DFT results

Within MACE-MPA-0 (machine-learned potential), Al3S4 in P-43m is found to have a Debye temperature from elastic wave velocities of 358.2 K.

Within PBEsol+DMFT, MnOsSi2 (manganese osmium silicide) in No. 4 (at a pressure of 3 GPa) is found to have a max. long-lived d moment (PM state) of 0.655 μB, a max. d-shell μ_inst of 1.937 μB and a quasiparticle mass enhancement of 1.571.

Within GGA-PBEsol, Ba3Sb2Si2 in No. 71 is found to have a formation energy per atom of -0.61 eV per atom.

Within SG4, YGaSnSi in P4/mmm (+1% biaxial strain in the (110) plane) is found to have an average volume per atom of 20.6 Å³ per atom.

Ga8P7Sb in No. 121 was studied in mTASK, where its calculated minimum direct energy gap equals 2.303 eV.

Within MACE-MPA-0 (machine-learned potential), intermetallic ScVCu4Ga2 in No. 123 (remark: not the ground state) is found to have a bulk modulus of 104 GPa.

AlAsO4 in No. 20 (-2% (001) biaxial strain) was studied in r²SCAN, where its calculated energy gap equals 4.88 eV.

Within r²SCAN, SrCdCr2O8 (strontium cadmium chromium oxide) in No. 119 (remark: doubtful) is found to have an electron effective mass m* of 4.44 m_e.

Re2Ti2S7Te in No. 6 was studied in HSE06+D3(BJ), where its calculated energy gap equals 0.00 eV.

Within r²SCAN, Na6Cs3SbAs2O12 in No. 23 is found to have a longest As bond length in the first coordination shell of 1.712 Å.

Pb3MgS2SeTe in No. 107 was studied in TPSS, where its median photon energy of the optical transitions equals 2.954 eV.

Within rVV10, NbTiMoTe6 (niobium titanium molybdenum telluride) in No. 156 is found to have a formation energy per atom of -0.36 eV per atom.